Computed values

amorphous InGaZnO4 of low density (5.53 g/cm³), O atom (neighbours Ga at 1.85 Å (which has 4 O), Ga at 1.86 Å (3 O), In at 2.22 Å (5 O); 3.1 Å from the defect) at an O vacancy (charge +1; the missing O was bonded to 2 In and 1 Ga; nearest metals Ga at 1.8 Å, In at 2.4 Å, In at 3.0 Å, Zn at 3.1 Å and In at 3.4 Å) | HSE06 on r2SCAN geometries (remark: a learned potential made the glass; it may ionize in a larger cell; this form is never the stable one in HSE06) | s-projected atomic spin population (PAW sphere) 0.009 electrons | p-projected spin density integrated over the atomic PAW sphere 0.029 electrons